We ran LAK on Al4ZnMgO8 (space group No. 216) (remark: doubtful: it includes the strain energy of another functional's geometry) and found that its ΔH_mix relative to MgAl2O4 (Fd-3m) and ZnAl2O4 (Fd-3m) is -1.081 meV per atom.